Calculated properties

## Ti3P-type SiTa3, (110) slab
r2SCAN meta-GGA results
r2SCAN molecular adsorption energy of H2: -0.58 eV

## Ca3Mg4Si4 (Immm), (100) surface
r2SCAN meta-GGA results
r2SCAN molecular adsorption energy of H2: -0.09 eV

## AsCu2NTh (Cmcm), (112) slab
r2SCAN meta-GGA results
r2SCAN molecular adsorption energy of H2: -0.17 eV

## La3Au4Ge4 (Immm), (107) surface
r2SCAN meta-GGA results
r2SCAN molecular adsorption energy of H2: -0.13 eV

## Tb3Cu4Si4 (Immm), (121) surface
r2SCAN meta-GGA results
r2SCAN molecular adsorption energy of H2: -0.20 eV